DFT results

Formula  Symmetry  System  Theory  Remark  Result
amorphous 2:3:1 indium-gallium-zinc oxide  -  O atom (neighbours Zn at 1.90 Å (which has 4 O), Ga at 2.06 Å (5 O), In at 2.15 Å (6 O), In at 2.33 Å (6 O)), defect-free, quenched sample 6, rearranged to a lower-energy structure, broadened by 1 eV, energy axis aligned to the experimental ZnO peak  LAK with a full core hole on r2SCAN geometries  not checked against measurements; a learned potential made the glass  O K-edge XAS peak cross-section (1st of 3 peaks) 1.18 Mb; X-ray absorption cross-section σ at the 2nd of 3 O K-edge peaks 0.74 Mb; oxygen K-edge X-ray absorption cross section at peak 3 of 3 0.37 Mb
BN (boron nitride)  F-43m  substitutional silicon impurity at the boron site paired with a substitutional silicon impurity at the boron site (SiB–SiB), lowest-energy configuration for each charge state  DFT-r2SCAN  the pair may not be bound; not checked against measurements  charge-state transition level (2+/1+) referenced to the VBM 3.38 eV; pressure derivative of the (+2/+1) level position above the valence-band maximum -1 meV/GPa; pressure coefficient of E<sub>C</sub> − ε(+2/+1) 5 meV/GPa
HfF<sub>4</sub>(100) facet  -  reaction Hf(CH3COO)3* + F* + CH3COOH(g) → Hf(CH3COO)4* + HF(g) at a top Hf atom (originally bonded to 6 F), 1.52 nm² surface cell  HSE06-D3(BJ)//r2SCAN+rVV10  not checked against measurements; a state may be metastable  reaction energy of ligand uptake 1.04 eV
Si(110) with a monolayer of H (one on each outermost Si atom)  -  etch step (*Si)(*SiH)2SiI + HI(g) → (*SiH)2SiI2 + *SiH (HI breaking the Si-Si back bond), 1.25 nm² surface cell  HSE06-D3(BJ)//r2SCAN+rVV10 with a ωB97M-V cluster correction  r2SCAN+rVV10 missed its lab check on barriers  intrinsic activation barrier (referenced to the adsorbed reactants) 2.86 eV; energy of the transition state with respect to the infinitely separated reactants 2.64 eV; reverse barrier 3.03 eV; effective barrier (largest energy rise from an earlier to a later state along the pathway) 2.86 eV
oxygen-deficient Y-doped rutile TiO<sub>2</sub> (2 Ti-site Y and 1 O vacancy in 8 f.u.)  -  IrO<sub>2</sub>-clamped (110) epitaxial film, most stable arrangement identified, space group P1, ideal rutile axis convention with a ≤ b  DFT (LDA)  the same calculation in r2SCAN+rVV10 missed its lab check; the rutile cell may be better seen as another phase, as it has trigonal-prismatic sites; the rutile cell is partly reconstructed; functionals disagree on how polar it is; for one orientation of the dopants; the film keeps a shear from its dopants' order; the cell is polar, so this may be a frozen ferroelectric's response; r2SCAN+rVV10 missed a lab check of how strain shifts anatase's soft mode; undoped rutile TiO2 comes out much too soft  relative contribution of the soft mode to the lattice dielectric constant along b 0.10
hydroxylated monoclinic ZrO<sub>2</sub>(-111), with 4.5 bridging OH per nm²  -  reaction O-Zr(NEt2)3* + H2O → O-Zr(NEt2)2(OH)* + HNEt2 (co-reactant's ligand exchange; following O-H* + Zr(NEt2)4 → O-Zr(NEt2)3* + HNEt2; the grafted Zr is bonded to two O of the surface), 1.33 nm² supercell  RPBE//r2SCAN+rVV10  not checked against measurements  ΔE<sub>ads</sub> of the pre-reaction complex (negative when bound) -0.52 eV; reaction energy at the best site found, after byproduct desorption and relative to the separated reactants -2.20 eV
gas-phase formation of BCl(OH)<sub>2</sub> and HCl from BCl<sub>2</sub>OH and H<sub>2</sub>O by protonolysis  -  -  ωB97X-D3(BJ)  -  Δ‡S at 298 K and 1 bar (singlet PES, referenced to separated reactants) -151.7 J/(mol K); ΔZPE‡ (singlet, relative to separated reactants) 0.1 kJ mol⁻¹
reaction Rh(EtCp)(chd)(g) + 7/2 N2H4(g) → Rh(s) + C6H6(g) + 7 HCN(g) + 9 H2(g)  -  chd: 1,3-cyclohexadiene  ωB97M(2) with measured sublimation enthalpies  the same calculation in ωB97M-V missed its lab check  ΔH_298K for the reaction 5.68 eV